DFT results

B1 Pd2 Rh4 Sc2 [I4/mmm] by DFT-r2SCAN → modulus of rigidity 79.5 GPa, E 210 GPa, Poisson's ratio ν 0.32, crystallographic density Dx 9.34 g/cm^3, modulus of hydrostatic compression 193 GPa, universal anisotropy index A^U 0.14